r²SCAN+rVV10 gives a two-dimensional (2D) nanosheet of Sn₃BiSb₅Te₁₂ a theoretical VBM–CBM gap of 0.80 eV.

r2SCAN gives KNa2LiO2 (I4mm) a theoretical VBM–CBM gap of 2.32 eV.

PBEsol predicts that Li₂Nb₄O₁₁ (C2/m) has a theoretical VBM–CBM gap of 2.70 eV.

GW (G₀W₀@PBE) gives tetragonal MgF₂ (under biaxial strain of -1.2% in the (001) plane) a theoretical VBM–CBM gap of 11.49 eV. When unstrained MgF2 (P42/mnm) is measured, the band gap is 12.2 eV.

HSEsol gives Gd₃CeO₄ (Amm2) (at 10 GPa) a theoretical VBM–CBM gap of 0.00 eV.

r2SCAN gives Sr₂ScReO₆ (Fm3̄m) (under biaxial strain of +2.25% in the (001) plane) a theoretical VBM–CBM gap of 0.00 eV.

GW (G₀W₀@PBEsol) predicts that SrPbZr₂O₆ (Pmm2) (under biaxial strain of +0.8% in the (010) plane) has a theoretical VBM–CBM gap of 4.42 eV.

HSEsol predicts that ordered Nb₀.₅Ta₀.₅N (Pmm2) has a theoretical VBM–CBM gap of 0.00 eV.

AM05 gives HfSiO₄ (Cmmm) (under biaxial strain of +2.4% in the (001) plane) a theoretical VBM–CBM gap of 1.70 eV. As measured, unstrained HfSiO4 (amorphous) has a band gap of 6.0 eV.

TPSS predicts that ordered Ta₀.₅Nb₀.₅Si₀.₇₅Ge₀.₂₅ (Pm) has a theoretical VBM–CBM gap of 0.00 eV.

PBE+D3(BJ) gives CuO (P6₃/mmc) ((0001) in-plane biaxial strain of +3%, no out-of-plane cell relaxation) a theoretical VBM–CBM gap of 0.00 eV.

LDA predicts that ZrSeTe (R3m) (on the lattice of MoSeTe) has a theoretical VBM–CBM gap of 0.00 eV.